Simulation summary

Formula	System	Theory	Electron affinity [eV]
BeSiP2	(11-20) thin film, thickness: approx. 11 Å, indexing: ordered cell, substitution: As for outermost P	PBEsol	5.03